DFT results

YTa3C4 in No. 65; DFT (r2SCAN); L*: 63; CIE 1976 a* coordinate: 2; CIELAB b*: -8; C*: 8
Ca2Pd2Sb in No. 15; DFT (r2SCAN); total DOS at the Fermi energy calculated with SOC: 0.37 per eV per atom
Rb3PaSb3Se8 in No. 166; r²SCAN+rVV10; magnitude of the Pa spin magnetic moment with spin-orbit coupling: 0.87 μB; total spin moment M_spin with spin–orbit coupling (SOC): 0.92 μB per formula unit
CsRbTeSe3 in No. 12; r²SCAN+rVV10; avg. Bader vol. (Cs): 39.4 Å3; avg. Bader vol. (Rb): 30.1 Å3; avg. Bader vol. (Te): 34.5 Å3; avg. Bader vol. (Se): 44.6 Å3
Fr2NaInSb2 in No. 72; r²SCAN+rVV10; normalized first moment of the occupied Sb 5p projected density of states about the VBM: -1.28 eV
CuAs2O6 in No. 15; r²SCAN+U; principal component of the electric field gradient at the copper site: 25.5 ×10²¹ V/m²; quadrupole asymmetry parameter for copper: 0.13; Cu NQCC (absolute value): 136 MHz; frequency of the uppermost Cu NQR line: 68.0 MHz; principal component of the electric field gradient at the arsenic site: -15.3 ×10²¹ V/m²; quadrupole asymmetry parameter for arsenic: 0.45
Na2AgNpS4 in No. 10; DFT (r2SCAN); largest spin magnetic moment in an atom-centered sphere: 2.83 μB
anhydrous carnotite (KUVO6); DFT (r2SCAN); conduction-band effective mass: 5.50 m0
Sc2Hf3Al in No. 65; DFT (r2SCAN); hyperbolic spectral bandwidth Δ(ħω): 0.00 eV; average interband ε₂ between 800 and 2500 nm: 46
Mg5AgIn2Ga2 in No. 127; DFT (r2SCAN); imaginary part of the interband dielectric function at 0.5 eV: 200; imaginary part of the interband dielectric function at 0.75 eV: 105; imaginary part of the interband dielectric function at 1 eV: 68; imaginary part of the interband dielectric function at 1.25 eV: 46; imaginary part of the interband dielectric function at 1.5 eV: 29; imaginary part of the interband dielectric function at 2 eV: 18
C13H24OS2 in P21; hybrid DFT (HSE06); theoretical bandgap energy: 5.70 eV
TaMoB2 in Amm2; DFT (r2SCAN); 5d orbital population per Ta atom (occupied states): 3.9; normalized first moment of the occupied Ta 5d projected density of states about E_F: -3.91 eV; 4d orbital population per Mo atom (occupied states): 5.2; normalized first moment of the occupied Mo 4d projected density of states about E_F: -3.68 eV; 2p orbital population per B atom (occupied states): 2.5; normalized first moment of the occupied B 2p projected density of states about E_F: -5.30 eV
Hf2TaC3 in No. 62; DFT (r2SCAN); stiffness matrix element C44: 204 GPa; stiffness matrix element C55: 240 GPa; stiffness matrix element C66: 205 GPa
ThNiPH in No. 129; DFT (r2SCAN); 6d orbital population per Th atom (occupied states): 2.7; normalized first moment of the occupied Th 6d projected density of states about E_F: -4.09 eV; 5f orbital population per Th atom (occupied states): 0.6; normalized first moment of the occupied Th 5f projected density of states about E_F: -2.71 eV; 3d orbital population per Ni atom (occupied states): 8.9; normalized first moment of the occupied Ni 3d projected density of states about E_F: -2.45 eV
LaNbIr2Al in No. 119, Ir-193 Moessbauer spectrometry; DFT (r2SCAN); Ir Mössbauer isomer shift with respect to iridium metal: 2.13 mm/s
Y2HfAg in No. 123; DFT (r2SCAN); avg. Bader vol. (Y): 18.6 Å3; avg. Bader vol. (Hf): 34.6 Å3; avg. Bader vol. (Ag): 29.1 Å3